Simulation summary

With r²SCAN+rVV10, we obtain for Cs2NiO2 [I4/mmm] a highest spin moment of any atom of 1.310 μB. With r²SCAN+D3(BJ), we obtain for Hf2PtSe3STe2 [Cm] a formation energy from the elements of -0.99 eV per atom. Calculations on tetragonal Lu1 O8 V2 Y1 [I-4, #82] with r2SCAN yield an effective mass of electrons of 2.66 mₑ. Calculations on tetragonal Gd1 Ge2 Li1 Pt1 [I-4m2, #119] with PBEsol yield a volume of 17.5 A^3/atom. Calculations on WPt5 [P-62m] with EAM (force field) yield a volume of 15.7 A^3/atom. With PBEsol, we obtain for cubic As1 Ca1 Na1 [F-43m, #216] a lowest Γ-point phonon frequency excluding acoustic modes (imaginary reported as negative) of 176.3 cm-1, a mean phonon thermal conductivity κ_ph at a temperature of 300 K of 6.631 W m-1 K-1 and an orientation-averaged phonon thermal conductivity at room temperature for isotopically pure material of 6.672 W m-1 K-1. Calculations on tetragonal strontium thioaluminate (SrAl2S4) [I422, #97] (+1.6% biaxial strain in the (110) plane, other dimensions held) with QSGW yield a calculated minimum direct band gap of 5.959 eV. With r2SCAN, we obtain for rhombohedral manganese hexafluorozirconate (MnZrF6) [R-3, #148] (remark: without LO-TO splitting) a maximum zone-center phonon frequency (no LO-TO splitting) of 639 cm-1. With r²SCAN+rVV10, we obtain for trigonal Hf1 Se2 Te2 Ti1 [P3m1, #156] (+2% biaxial strain in the (0001) plane) a lowest Γ-point phonon frequency excluding acoustic modes (imaginary reported as negative) of 22.27 cm-1. Calculations on trigonal Nb1 Ni2 Ti1 Zn2 [P-3m1, #164] (-1% uniaxial strain along [1-100]) with r2SCAN yield a volume of 13.3 A^3/atom. Calculations on orthorhombic strontium zinc oxide (SrZnO2) [Pnma, #62] with r²SCAN+D3(BJ)-ATM yield a static k value of 12.9. With PBEsol, we obtain for monoclinic Br1 Cl1 Mg2 S4 Sb2 [Cm, #8] a static k value of 23.0.